At the r²SCAN+rVV10 level, a-HfO2-ZrO2-Al2O3-SiO2 (molar ratio 71.6:17.9:5.3:5.3) (remark: a learned potential made the glass) shows a density of 8.12 g/cm³.
At the r²SCAN+rVV10 level, a-In2O3-GeO2 (molar ratio 78.6:21.4) (remark: a learned potential made the glass) shows a density of 6.511 g/cm³, a Young's modulus of 103.155 GPa, a mean coordination of the cations of 5.422, a mean bond length of 2.119 Å and a formation energy of -1.777 eV/atom.
At the r²SCAN+rVV10 level, amorphous Ge24Se60S16 (remark: a learned potential made the glass) shows a density of 3.800 g/cm³, a Young's modulus of 13.296 GPa, a mean coordination of 2.480, a mean bond length of 2.338 Å and a formation energy of -0.150 eV/atom.
According to r²SCAN+rVV10, amorphous Si69Mg31 oxynitride with 50% N (remark: a learned potential made the glass) has a density of 2.840 g/cm³, a Young's modulus of 154.168 GPa, a mean coordination of the cations of 4.247, a mean bond length of 1.834 Å and a formation energy of -1.995 eV/atom.
At the a learned potential level, a-SiO2-MgO (molar ratio 66:34) shows a density of 2.438 g/cm³, a number density of 73.185 atoms/nm³ and a mean coordination of the cations of 4.215.
According to DFT-r2SCAN, amorphous Zr68P19Si8Pt5 alloy (remark: a learned potential made the glass) has a density of 6.65 g/cm³.
According to r²SCAN+rVV10, a-ZnO-Ga2O3-SiO2-SnO2 (molar ratio 45.5:13.6:23.9:17) (remark: a learned potential made the glass) has a density of 4.84 g/cm³.
At the r²SCAN+rVV10 level, amorphous Ge15P6Te79 (remark: a learned potential made the glass) shows a density of 5.397 g/cm³, a Young's modulus of 18.055 GPa, a mean coordination of 2.467, a mean bond length of 2.691 Å and a formation energy of 0.098 eV/atom.
At the r²SCAN+rVV10 level, a-SiO2-MgO-TiO2 (molar ratio 54:26:20) (remark: a learned potential made the glass) shows a density of 2.834 g/cm³, a Young's modulus of 86.967 GPa, a mean coordination of the cations of 4.472, a mean bond length of 1.809 Å and a formation energy of -3.029 eV/atom.
At the r²SCAN+rVV10 level, a-In2O3-Al2O3-Ga2O3 (molar ratio 45:28:27) (remark: a learned potential made the glass) shows a density of 5.434 g/cm³, a Young's modulus of 118.443 GPa, a mean coordination of the cations of 4.938, a mean bond length of 1.991 Å and a formation energy of -2.233 eV/atom.
At the r²SCAN+rVV10 level, a-TiO2-BaO-ZrO2-HfO2 (molar ratio 29:27:24:20) (remark: a learned potential made the glass) shows a density of 5.698 g/cm³, a Young's modulus of 87.126 GPa, a mean coordination of the cations of 6.299, a mean bond length of 2.286 Å and a formation energy of -3.516 eV/atom.
At the r²SCAN+rVV10 level, amorphous Hf36Sc26Zr23Al15 oxide (remark: a learned potential made the glass) shows a density of 6.43 g/cm³.